bimolecular gas-phase exchange NbF5 + Al(CH3)2Cl → NbClF4 + Al(CH3)2F | collision-limit rate theory on PW6B95-D3(BJ)//ωB97X-D3(BJ) (remark: not checked against measurements; no saddle was found, and the real rate may be far lower; the pair may be trapped as a complex) | common logarithm of an upper bound on the second-order rate coefficient in cm³ molecule⁻¹ s⁻¹ at 100 °C in the infinite-pressure limit -9.7 | common logarithm of an upper bound on the second-order rate coefficient in cm³ molecule⁻¹ s⁻¹ at 200 °C in the infinite-pressure limit -9.7 | common logarithm of an upper bound on the second-order rate coefficient in cm³ molecule⁻¹ s⁻¹ at 300 °C in the infinite-pressure limit -9.6 | common logarithm of an upper bound on the second-order rate coefficient in cm³ molecule⁻¹ s⁻¹ at 400 °C in the infinite-pressure limit -9.6
diamond cubic Si, lattice vacancy, charge -1, spin 1/2, about C2v symmetry, nucleus: Si with 4 Si at 2.36 to 2.40 Å, 2.4 Å from the atom with the most spin, mean of 2 alike | PBEsol on HSE06 geometries (remark: not the lowest state that a search found; the ground state is unsure; the isotropic part lacks core polarization) | isotropic part of the ²⁹Si hyperfine tensor -27.4 MHz | A_dip(²⁹Si) (A∥ = A_iso + 2A_dip) -4.96 MHz
a-InGaZnO4, O atom (bonded to 2 In and 2 Zn; 3.16 Å from the defect) at an O vacancy (charge 0; the missing O was bonded to 3 In and 1 Zn; nearest metals In at 1.5 Å, In at 2.0 Å, In at 2.4 Å, Zn at 2.5 Å and Zn at 3.1 Å) | r²SCAN (remark: not checked against measurements; a learned potential made the glass; with the core hole its sign may differ) | O 1s BE shift (initial state only) vs. mean O BE of the defect-free film 0.19 eV | defect-induced initial-state shift in the O 1s binding energy of the same atom 0.27 eV
Sn7Os3 [Im-3m], DFT-r2SCAN optimised crystal structure | PBEsol + Boltzmann transport with a constant mean free path (remark: not checked against measurements) | transverse ordinary magnetoresistance Δρ/ρ_0 (three-axis mean, B × mean free path = 100 T·nm) 6.0 % | transverse ordinary magnetoresistance Δρ/ρ_0 (three-axis mean, B × mean free path = 1000 T·nm) 130 % | orbital Δρ_∥/ρ_0 averaged over three axes at Bℓ = 100 T·nm 4.0 % | orbital Δρ_∥/ρ_0 averaged over three axes at Bℓ = 1000 T·nm 50 %
the gas-phase dissociative electron attachment e⁻ + Be(OH) → Be + OH⁻ | B2GP-PLYP-D3(BJ)//ωB97X-D3(BJ) (remark: not checked against measurements) | thermodynamic threshold energy at 0 K 2.92 eV
wurtzite AlN with substitutional Ti (8.33% of cations) and substitutional C (8.33% of anions), unstressed, disorder represented by a single Al44Ti4C4N44 quasirandom cell | LDA (remark: the same calculation in r2SCAN+rVV10 missed its lab check) | kt² 10.7 %
amorphous SiO2 surface with an OH density of 4.1 nm⁻², inhibitor layer of hexamethyldisilazane (bound by SiMe3(NHSiMe3) + H* → SiC3H9* + SiC3H11N), surface cell area 1.45 nm² | HSE06-D3(BJ)//r2SCAN+rVV10 (remark: r2SCAN+rVV10 missed its lab check on layers' densities and losses; one patch of a glass that a learned potential made; the slab has a lower form) | saturated surface coverage, with filling stopped when sites run out or the energy gain per further molecule is more than 0.5 eV below that of the first 2.8 molecules per nm²
Ga-Zn-O in the amorphous phase (Ga:Zn at. ratio 1:5), O atom (bonded to 2 Ga and 2 Zn at 1.84 to 2.13 Å), quenched sample no. 1, free of defects | r2SCAN with semicore states (remark: such values missed their lab check; a learned potential made the glass) | ¹⁷O NMR quadrupolar coupling parameter C_Q 0.71 MHz
Mo(110), with half a layer of O in threefold hollows (2×1), intact adsorbed butanal, coverage 0.89 per nm² | r2SCAN on r2SCAN+rVV10 geometries | post-adsorption work function φ 4.77 eV
Si substituting for Ti at the coincidence interface of C54 TiSi2(001) with Ru(0001), one antisite atom per 0.79 nm², matched at 1:3 surface cells, rotated by 29.9°, Ru strained by 2% and 1.4%, with a the shortest axis and c the longest | RPBE (remark: the same calculation in r2SCAN missed its lab check; an idealized interface, with no sites tried inside the Ru; the conductor would break within itself first) | Rice–Wang ΔW_sep per antisite atom, antisite on the TiSi2 fracture surface (negative = embrittling) -0.73 eV
BHCl(ads) on Rh(111) | RPBE//rev-vdW-DF2 (remark: the same calculation in rev-vdW-DF2 missed its lab check) | formation energy (gas-phase references: BH3, HCl, H2) -1.67 eV
HfO2 [Pca2_1], Cu in an interstitial position, at the global minimum of its migration energy profile | GGA-PBEsol (remark: not checked against measurements) | V_rel (q = +1, E_F = VBM) 8.5 Å³ | relaxation volume for q = +1, E_F at the CBM 10.3 Å³
gas-phase dissociative electron attachment e⁻ + SiMeBr2 → SiMeBr⁻ + Br | PBE0-D3(BJ)//ωB97X-D3(BJ) (remark: not checked against measurements) | thermodynamic threshold energy at 0 K 1.77 eV
Al monomer at an A step (square microfacet) on Ru(0001) | transition-state theory on r2SCAN+rVV10 with PBEsol's prefactor (remark: this method missed its lab check on barriers; the slab's magnetism may be an artefact) | hopping rate per path for step descent at 25 °C 3.6e+06 s⁻¹ | hopping rate per path for step descent at 100 °C 5.8e+07 s⁻¹ | hopping rate per path for step descent at 250 °C 1.4e+09 s⁻¹ | hopping rate per path for step descent at 400 °C 8.1e+09 s⁻¹
SiH3Cl/TiSi2(021) adsorption system (C49 phase, Si outermost layer, axes ordered a < c < b) | r2SCAN+rVV10//rev-vdW-DF2 (remark: the same calculation in rev-vdW-DF2 missed its lab check) | binding energy to the surface (negative if bound) -0.40 eV | formation energy (gas-phase references: SiH4, HCl, H2) -1.19 eV
dissociation of adsorbed Mo(NH)I2 into adsorbed Mo(NH)I and I on Mo/N-terminated β-Mo2N(001) | r2SCAN+rVV10//rev-vdW-DF2 (remark: the same calculation in rev-vdW-DF2 missed its lab check; the program warned about an electronic state) | transition-state energy relative to the adsorbed reactant 0.06 eV
4H-SiC, B-for-Si substitution next to a B-for-Si substitution, minimum-energy configuration at every charge state | HSE06 (remark: not checked against measurements) | E(0/1−) - E_VBM 0.99 eV | linear pressure coefficient of ε(0/-1) − E_VBM -3 meV/GPa | pressure coefficient of E_C − ε(0/-1) 5 meV/GPa
Ga-Zn-O in the amorphous phase (Ga:Zn at. ratio 1:2), Ga atom (bonded to 4 O; 3.87 Å from the defect) at an O vacancy (charge +2; the missing O was bonded to 1 Ga and 2 Zn; nearest metals Zn at 2.5 Å, Zn at 2.5 Å, Ga at 2.9 Å, Ga at 3.1 Å and Ga at 3.4 Å) | r²SCAN (remark: not checked against measurements; a learned potential made the glass; includes a lasting rearrangement of the glass; without the cell's charged background, about 0.2 eV higher per unit of positive charge; with the core hole its sign may differ) | Ga 1s BE shift (initial state only) vs. mean Ga BE of the defect-free film 0.15 eV | defect-induced initial-state shift in the Ga 1s binding energy of the same atom -0.04 eV
Si3N4, PKA on the N sublattice, β-Si3N4 structure, PKA off the threefold axes with 3 Si neighbors, 182-atom supercell, 0 K, recoil toward one neighbor at ~3° to that bond axis, 3° from the direction to a bonded neighbor, 90° from the c axis, impact parameter 0.1 Å with the Si atom 1.7 Å ahead, single trajectory, PKA energy 46.9 eV | r2SCAN molecular dynamics | PE at 26.1 fs, referenced to the perfect lattice 25.79 eV | PE at 38.65 fs, referenced to the perfect lattice 33.34 eV | PE at 59.4 fs, referenced to the perfect lattice 35.29 eV | PE at 86.71 fs, referenced to the perfect lattice 28.09 eV | PE at 129.64 fs, referenced to the perfect lattice 24.83 eV | PE at 195.66 fs, referenced to the perfect lattice 22.88 eV
bare Ru(0001) versus amorphous Si3N4 with 4.3 NH2 and 4.3 NH per nm², initial uptake of bis(ethylcyclopentadienyl)ruthenium after the inhibitor aniline (100 Pa; a full layer wherever it stays), precursor at 10 Pa | transition-state theory on optB88-vdW//r2SCAN+rVV10 (no better than guessing on published processes) (remark: r2SCAN+rVV10 missed its lab check on sticking probabilities; first steps on ideal surfaces, not a film's selectivity; one patch of a glass that a learned potential made; the slab has a lower form; this approach missed its lab check on selectivity; uptake on Ru(0001) may be too high; uptake on Si3N4 is rough) | log10 of the uptake rate ratio of Ru(0001) to Si3N4 at 150 °C 20.4 | log10 of the uptake rate ratio of Ru(0001) to Si3N4 at 250 °C 17.5 | log10 of the uptake rate ratio of Ru(0001) to Si3N4 at 350 °C 15.5
bare NiAl(110), surface Al atom (bonded to 6 Ni and 4 Al, and to Cl of the adsorbate; 0.1 Å above the adsorbate-free surface's top heavy atom) beside intact adsorbed MoOCl4, coverage 1.08 per nm² | RPBE ΔSCF on r2SCAN+rVV10 geometries (remark: its lab check passed, but had no case like this; may be in another magnetic state; at best metastable, as a reacted form is lower) | Al 2p3/2 BE shift from the substrate signal 0.37 eV
dissociation of adsorbed SiH2F into SiH2* and F* on Si-terminated CoSi2(111) | optB88-vdW//rev-vdW-DF2 (remark: not checked against measurements) | reaction energy with each species adsorbed separately 0.15 eV
amorphous In-Ga-Zn oxide (In:Ga:Zn = 2:2:1), O atom (bonded to 2 In and 1 Ga at 1.81 to 2.13 Å) (the higher in coupling of 2 such), defect-free, quenched sample 3 | r2SCAN with semicore states (remark: such values missed their lab check; a learned potential made the glass) | ¹⁷O NMR quadrupolar coupling parameter C_Q 5.74 MHz
(01-12) InF3, reaction InH2* + F* + SiH4(g) → InH3* + SiH3F(g) at a top In atom (originally bonded to 6 F), 1.17 nm² supercell | rev-vdW-DF2//r2SCAN+rVV10 (remark: not checked against measurements; a state may be metastable) | reaction energy of the ligand's uptake -0.17 eV
O vacancy near the interface of HfO2 on SiO2 on Si(110), 1.6 Å into the amorphous SiO2 from interface 2, the first interface of SiO2 with HfO2, at a site bonded to 2 Si, Fermi level at the VBM of Si, against O2 molecules | HSE06 (remark: one site in one model; not converged with the cell's size; not checked against measurements) | E_form(q = +2) 6.70 eV | E_form(q = +1) 7.20 eV
pašavaite (Pb2Pd3Te2), r²SCAN meta-GGA geometry, axes labelled b, c, a from longest to shortest | HSE06 | ⟨v_F⟩ 7.55 ×10⁵ m/s
AuCu3-type Sn3Y, DFT-r2SCAN optimised crystal structure | PBEsol + Boltzmann transport with a constant mean free path (remark: the same calculation in r2SCAN missed its lab check; the mean Hall coefficient's sign depends on the scattering that is assumed) | ordinary R_H at 295 K (low-field limit, negative if electron-like) 0.203 ×10⁻¹⁰ m³/C
a proton bound to O at the 180° domain wall on (11-20) in R3c LiNbO3, the Y wall, charge +1, defect at (0.875, 0.25, 0.625) of the non-polar parent's rhombohedral cell, one defect per 82 Å² of wall | HSE06 on r2SCAN+rVV10 geometries (remark: not checked against measurements; uncorrected for its images' field, which can attract the wall) | migration barrier for the domain-wall step through the defect, easier direction 0.020 eV | activation energy for the domain wall to step through the defect (harder direction) 0.097 eV | ΔE_barrier for the DW to pass the defect, overall, easier direction 0.554 eV | overall migration barrier of the domain wall past the defect in the harder direction 0.576 eV
TiN [Fm-3m], Cl randomly substituted for N, 5.8 defects per 100 lattice sites, i.e. 12% of the N sublattice | GGA-PBEsol | smallest nearest-neighbour separation between chlorine atoms 2.70 angstrom | minimum Cl–N nearest-neighbor distance 2.79 angstrom | minimum Cl–Ti nearest-neighbor distance 2.23 angstrom | smallest nearest-neighbour separation between nitrogen atoms 2.85 angstrom | minimum N–Ti nearest-neighbor distance 1.88 angstrom | smallest nearest-neighbour separation between titanium atoms 2.52 angstrom
amorphous SrTiO3 with one added K atom, for q = +1, averaged over cells with only the lowest-energy site of each counted | r²SCAN (remark: a learned potential made the glass) | QTAIM charge of K 0.82 e | N↑ − N↓ 0 μB
AlN(0001), with OH on three in four of the top Al atoms and H2O on the rest, band of the O-H stretch of hydrogen-bonded OH2 bonded to Al (the 2nd highest in wavenumber of 6 such; one mode per cell), 1.0 nm² cell | r2SCAN+rVV10 (remark: the slab has an unscreened polarization field) | average length of the stretching bonds 1.003 angstrom | H-bond length d(H···O) 1.72 angstrom
free-standing (-101) slab of monoclinic (P21/c) ZrO2 with 8 cation layers, surface peroxide formed by adding 1 O to each face of the 35 Å² cell | r2SCAN+rVV10 (remark: not checked against measurements; the k-mesh can miss a band edge) | surface ionization potential on the side where the vacuum level lies higher 7.20 eV | depth of the valence band maximum below the lower of the two surface vacuum levels 6.07 eV | E_vac − E_CBM at the surface with the higher vacuum level 4.01 eV | electron affinity relative to the lower of the film's two vacuum levels 2.88 eV | computed bandgap (counting any surface states) 3.2 eV